First-principles data

Mg2In2Sn3 (Cmmm) by r²SCAN -> maximum ρλ over the transport axes 13.0 ×10⁻¹⁶ Ω m²
CaAu8Ga2 (C2/m) by r²SCAN -> bare Drude plasma energy 5.35 eV, lowest bare plasma energy over all polarisations 4.88 eV, localised surface plasmon Q factor (−ε1/ε2) for 633 nm light 0.82, αs (opaque sample) 27 %, VLT (10 nm film) 22 %, width of the energy range where the principal components of Re ε differ in sign 0.00 eV
Mn5Si (C2/m) by r²SCAN -> shear modulus G 81.1 GPa, elastic modulus 196 GPa, Poisson's ratio ν 0.21, crystal density 6.69 g cm⁻³, inverse volume compressibility 113 GPa, universal anisotropy factor AU 1.2
Bi2GeS4 (Pnma) by HSE -> calculated Eg^dir 1.45 eV, calculated Eg (with SOC) 0.97 eV, calculated direct band gap with SOC 1.06 eV
LaGe (Cmcm) by r²SCAN -> real part of the dielectric function at 633 nm 6.0, imaginary part of the dielectric function at 633 nm 16
Zr2SnSb2 (P4/mbm) by r²SCAN -> bare Drude plasma energy 3.03 eV, lowest bare plasma energy over all polarisations 2.70 eV, lowest volume plasmon energy Ep 16.42 eV, αs (opaque sample) 47 %, VLT (10 nm film) 24 %, width of the energy range where the principal components of Re ε differ in sign 0.00 eV
Tl2PtBrCl3 (Amm2) by r²SCAN+rVV10 shifted to the HSE06 gap -> long-wavelength limit of the optical refractive index n∞ 2.03, ion-clamped dielectric constant 4.11, refractive index at 589 nm 2.09, birefringence Δn at long wavelengths 0.104, birefringence at 589 nm 0.113, direct absorption onset at α = 1 μm⁻¹ 4.44 eV
RuOsP4 (P2/m) by r²SCAN -> number of 4d electrons per ruthenium atom in filled states 7.3, centroid of the occupied Ru 4d PDOS (E_VBM = 0) -2.65 eV, number of 5d electrons per osmium atom in filled states 7.1, centroid of the occupied Os 5d PDOS (E_VBM = 0) -2.89 eV, number of 3p electrons per phosphorus atom in filled states 3.3, centroid of the occupied P 3p PDOS (E_VBM = 0) -3.88 eV